Calculated properties

Crystal; System; Method; Remark; Result
V_Ga near the SiO2/GaN interface on the polar faces of GaN; interface 2: N-polar GaN(000-1) against SiO2, site 1.2 Å into GaN with 4 N neighbours; TASK; "one site in one model; the defect moves or rebonds away from this site; includes a wider rearrangement of the stack; not converged with the cell's size; an unsure charge correction; the same calculation in HSE06 missed its lab check"; energy of the 0/-3 transition level relative to the valence-band edge of GaN 1.67 eV
V_N + 2H defect close to the interface of Si3N4 on the polar faces of GaN; Si3N4/GaN interface #1 (Ga-polar, (0001)), 1.5 Å on the amorphous Si3N4 side; HSE; "one site in one model; a metastable level; the passivant doesn't stay bonded at the defect; the defect moves or rebonds away from this site; this method missed its lab check"; energy of the +3/+2 transition level relative to the valence-band edge of GaN 1.86 eV
C at the Ga site near the GaN(0001) interface with Al2O3 on top; Ga-face GaN(0001)/Al2O3, interface no. 1, 1.3 Å on the GaN side; TASK; "one site in one model; one charge is only metastable; the same calculation in HSE06 missed its lab check"; energy of the 0/-1 transition level relative to the valence-band edge of GaN 3.28 eV
near-interface V_N–F defect in the HfO2/GaN(0001) stack; Ga-face GaN(0001)/HfO2, interface no. 1, 1.5 Å on the GaN side; r²SCAN; "one site in one model; includes a wider rearrangement of the stack; its depth differs with its charge; the same calculation in HSE06 missed its lab check"; energy of the +2/0 transition level relative to the valence-band edge of GaN 1.98 eV